O_{i} in cubic AlSb (charge -2, no free-carrier scattering, 1e20 defects/cm³) was studied in r2SCAN + T-matrix and Boltzmann transport (remark: this method missed its lab check on dopants that give free carriers; the defect's scattering is probably a little low), where its lattice thermal conductivity κ_L at 300 K for a boundary mean free path of 20 nm equals 3.50 W/m·K, its lattice thermal conductivity κ_L at 300 K for a boundary mean free path of 100 nm equals 6.21 W/m·K and its lattice thermal conductivity κ_L at 300 K for a boundary mean free path of 1000 nm equals 10.8 W/m·K.
In_{Al} in corundum (Al2O3) (neutral, 1e20 defects/cm³) was studied in r2SCAN + T-matrix and Boltzmann transport (remark: this method missed its lab check), where its κ_lat perpendicular to c at 300 K equals 28.9 W/m·K and its lattice thermal conductivity along the c axis at 300 K equals 29.5 W/m·K.
Within r2SCAN + T-matrix and Boltzmann transport, Si_{i} in zinc-blende BP (neutral, 1e20 defects/cm³) (remark: this method missed its lab check) is found to have a lattice thermal conductivity κ_L at 300 K for a boundary mean free path of 20 nm of 24.7 W/m·K, a lattice thermal conductivity κ_L at 300 K for a boundary mean free path of 100 nm of 50.2 W/m·K and a lattice thermal conductivity κ_L at 300 K for a boundary mean free path of 1000 nm of 84.4 W/m·K.
Within HSE06 (partly with r2SCAN force constants) + T-matrix and Boltzmann transport, Mg_{Si} in zinc-blende Ge0.5Si0.5 (ordered model, charge -2, no free-carrier scattering, 1e20 defects/cm³) (remark: the same calculation in r2SCAN missed its lab check on dopants that give free carriers; the change in the bonds probably reaches beyond the atoms calculated; the real, disordered material conducts heat much less well) is found to have a lattice thermal conductivity at 300 K with defect scattering from the mass difference only of 132 W/m·K and a κ_lat at 300 K with the defect modeled as a pure force-constant perturbation of 51.0 W/m·K.
Al on Ge's site in diamond-cubic Ge (Fd-3m) (charge -1, no free-carrier scattering) was studied in HSE06 (partly with r2SCAN force constants) + T-matrix and Boltzmann transport (remark: the same calculation in r2SCAN missed its lab check on dopants that give free carriers), where its κ_ph (T = 300 K, n_def = 1 × 10¹⁷ cm⁻³) equals 66.5 W/m·K, its κ_ph (T = 300 K, n_def = 1 × 10¹⁸ cm⁻³) equals 66.3 W/m·K, its κ_L at 300 K with 1 × 10¹⁹ defects/cm³ equals 65.1 W/m·K, its lattice thermal conductivity κ_L (300 K, 1e20 defects/cm³) equals 56.0 W/m·K and its phononic thermal conductivity at 300 K with 1 × 10²¹ defects per cubic centimetre equals 31.6 W/m·K.
La on Ga's site in beta-Ga2O3 (C2/m) (octahedral Ga site, neutral, averaged over directions) was studied in PBEsol (partly with r2SCAN force constants) + T-matrix and Boltzmann transport (remark: the same calculation in r2SCAN missed its lab check), where its κ_ph (T = 300 K, n_def = 1 × 10¹⁷ cm⁻³) equals 17.0 W/m·K, its κ_ph (T = 300 K, n_def = 1 × 10¹⁸ cm⁻³) equals 16.8 W/m·K, its κ_L at 300 K with 1 × 10¹⁹ defects/cm³ equals 15.8 W/m·K, its lattice thermal conductivity κ_L (300 K, 1e20 defects/cm³) equals 11.6 W/m·K and its phononic thermal conductivity at 300 K with 1 × 10²¹ defects per cubic centimetre equals 5.17 W/m·K.
C_{Al} in wurtzite AlN (neutral, 1 unpaired electron, C relaxed off the site, 1e20 defects/cm³, averaged over directions) was studied in PBEsol (partly with r2SCAN force constants) + T-matrix and Boltzmann transport (remark: the same calculation in r2SCAN missed its lab check; leaves out scattering by the defect's spin or reorientation), where its lattice thermal conductivity at 300 K with defect scattering from the mass difference only equals 272 W/m·K and its κ_lat at 300 K with the defect modeled as a pure force-constant perturbation equals 169 W/m·K.
Within r2SCAN + T-matrix and Boltzmann transport, Si_{B} in c-BN (charge +1, no free-carrier scattering, 1e20 defects/cm³) (remark: this method missed its lab check on dopants that give free carriers; the defect's scattering is probably a little low) is found to have a κ_lat at 300 K with the defect modeled as a pure force-constant perturbation of 698 W/m·K.
Within HSE06 (partly with r2SCAN force constants) + T-matrix and Boltzmann transport, C on O's site in rutile SnO2 (P42/mnm) (charge +4, C relaxed off the site, like an interstitial beside a vacancy, no free-carrier scattering, 1e20 defects/cm³) (remark: the same calculation in r2SCAN missed its lab check on dopants that give free carriers; the defect's scattering is probably a little low; rough, as a distortion around the defect is nearly unstable) is found to have a κ_lat perpendicular to c at 300 K of 16.3 W/m·K and a lattice thermal conductivity along the c axis at 300 K of 24.1 W/m·K.
Within HSE06 (partly with r2SCAN force constants) + T-matrix and Boltzmann transport, F_{i} in B1 MgO (charge -1, no free-carrier scattering) (remark: the same calculation in r2SCAN missed its lab check on dopants that give free carriers; the defect's scattering is probably a little low; may not be converged in the phonon mesh) is found to have a κ_ph (T = 300 K, n_def = 1 × 10¹⁷ cm⁻³) of 54.8 W/m·K, a κ_ph (T = 300 K, n_def = 1 × 10¹⁸ cm⁻³) of 54.2 W/m·K, a κ_L at 300 K with 1 × 10¹⁹ defects/cm³ of 50.3 W/m·K, a lattice thermal conductivity κ_L (300 K, 1e20 defects/cm³) of 35.8 W/m·K and a phononic thermal conductivity at 300 K with 1 × 10²¹ defects per cubic centimetre of 15.4 W/m·K.
Br_{C} in beta-SiC (charge +3, no free-carrier scattering) was studied in r2SCAN + T-matrix and Boltzmann transport (remark: this method missed its lab check on dopants that give free carriers; the defect's scattering is probably a little low; may not be converged in the phonon mesh), where its κ_ph (T = 300 K, n_def = 1 × 10¹⁷ cm⁻³) equals 502 W/m·K, its κ_ph (T = 300 K, n_def = 1 × 10¹⁸ cm⁻³) equals 477 W/m·K, its κ_L at 300 K with 1 × 10¹⁹ defects/cm³ equals 378 W/m·K and its lattice thermal conductivity κ_L (300 K, 1e20 defects/cm³) equals 204 W/m·K.
S_{P} in ZB InP (charge +1, no free-carrier scattering) was studied in PBEsol (partly with r2SCAN force constants) + T-matrix and Boltzmann transport (remark: the same calculation in r2SCAN missed its lab check on dopants that give free carriers; the defect's scattering is probably a little low), where its κ_ph (T = 300 K, n_def = 1 × 10¹⁷ cm⁻³) equals 51.1 W/m·K, its κ_ph (T = 300 K, n_def = 1 × 10¹⁸ cm⁻³) equals 50.9 W/m·K, its κ_L at 300 K with 1 × 10¹⁹ defects/cm³ equals 48.9 W/m·K, its lattice thermal conductivity κ_L (300 K, 1e20 defects/cm³) equals 38.0 W/m·K and its phononic thermal conductivity at 300 K with 1 × 10²¹ defects per cubic centimetre equals 20.1 W/m·K.
Within r2SCAN + T-matrix and Boltzmann transport, Cu_{i} in zinc-blende InAs (charge +1, no free-carrier scattering) (remark: this method missed its lab check on dopants that give free carriers; the defect's scattering is probably a little low; the host's gap nearly or wholly closes in this functional) is found to have a κ_ph (T = 300 K, n_def = 1 × 10¹⁷ cm⁻³) of 24.2 W/m·K, a κ_ph (T = 300 K, n_def = 1 × 10¹⁸ cm⁻³) of 23.9 W/m·K, a κ_L at 300 K with 1 × 10¹⁹ defects/cm³ of 22.0 W/m·K, a lattice thermal conductivity κ_L (300 K, 1e20 defects/cm³) of 15.4 W/m·K and a phononic thermal conductivity at 300 K with 1 × 10²¹ defects per cubic centimetre of 7.75 W/m·K.
Within r2SCAN + T-matrix and Boltzmann transport, Co_{Ga} in zinc-blende GaAs (charge -1, 3 unpaired electrons, no free-carrier scattering, 1e20 defects/cm³) (remark: this method missed its lab check on dopants that give free carriers; the defect's scattering is probably a little low; leaves out scattering by the defect's spin or reorientation; the change in the bonds probably reaches beyond the atoms calculated) is found to have a lattice thermal conductivity κ_L at 300 K for a boundary mean free path of 20 nm of 6.81 W/m·K, a lattice thermal conductivity κ_L at 300 K for a boundary mean free path of 100 nm of 15.1 W/m·K and a lattice thermal conductivity κ_L at 300 K for a boundary mean free path of 1000 nm of 27.7 W/m·K.
Ga_{Be} in wurtzite BeO (No. 186) (charge +1, no free-carrier scattering, 1e20 defects/cm³, averaged over directions) was studied in r2SCAN + T-matrix and Boltzmann transport (remark: this method missed its lab check on dopants that give free carriers), where its lattice thermal conductivity at 300 K with defect scattering from the mass difference only equals 191 W/m·K.
Within HSE06 (partly with r2SCAN force constants) + T-matrix and Boltzmann transport, Ag on C's site in C (Fd-3m) (neutral, 3 unpaired electrons) (remark: the same calculation in r2SCAN missed its lab check; leaves out scattering by the defect's spin or reorientation; rough, as it's largely extrapolated to long waves; from a small supercell, whose images affect the defect strongly) is found to have a phononic thermal conductivity at 300 K with 1 × 10²¹ defects per cubic centimetre of 130 W/m·K.